Q: What does DFT (PBEsol) give for the (111) surface plane of Cu3Au-type Ni3Pt (4.2-Å-thick slab)?
A: The density of states within about 0.2 eV of the Fermi level is 1.747 states/eV per atom, the spin polarisation near the Fermi level is -77.93 % and the largest spin moment on one atom is 0.753 μB.

Q: What does DFT (PBE) give for a slab cut parallel to the (100) plane of MnP (~8 Å thick, outermost P replaced by As)?
A: The density of states within about 0.2 eV of the Fermi level is 0.774 states/eV per atom, the spin polarisation near the Fermi level is -3.13 % and the largest spin moment on one atom is 2.458 μB.

Task: estimate the DFT (PBEsol) result for the (110) surface plane of CaC2-type C2Gd (7.8-Å-thick slab) (remark: not the ground state).
Answer: density of states within about 0.2 eV of the Fermi level 0.362 states/eV per atom, spin polarisation near the Fermi level -24.35 % and largest spin moment on one atom 6.758 μB

Task: estimate the revPBE result for the (11-20) surface plane of HSnV (space group P-6m2, #187) (4.9-Å-thick slab).
Answer: density of states within about 0.2 eV of the Fermi level 0.675 states/eV per atom